M-SbOF(010) slab by r2SCAN+rVV10 → semilocal electron affinity 2.68 eV, semilocal ionisation energy 6.34 eV
SrO2 (Pnma), (201) surface by r2SCAN+rVV10 → semilocal electron affinity 0.74 eV, semilocal ionisation energy 3.77 eV